Calculated properties

With MACE-MPA-0 (machine-learned potential), we obtain for Ti2Ge (space group P4/nmm) a cell volume per atom of 16.0 A^3/atom.

Calculations on Hf3TaNi2 (space group Fmm2) with DFT-LDA yield a DOS near E_F (about ±0.4 eV) of 1.017 states/eV per atom.

With GGA-PBEsol, we obtain for SnGeC3Si7 (space group Cm) a mass density of 3.876 g cm⁻³, an average nearest-neighbor distance ⟨d_NN⟩ of 2.042 Å, a lattice constant a of 13.63 Å, a unit-cell edge length b of 3.316 Å, a c of 8.333 Å and a conventional unit cell angle β of 105.3 degrees.

With MS0, we obtain for PbSnPo2 (11-20) (space group R-3m) (thickness t = 6.9 Å) (remark: doubtful: it includes the strain energy of another functional's geometry) a surface energy per unit area of 0.46 J/m^2.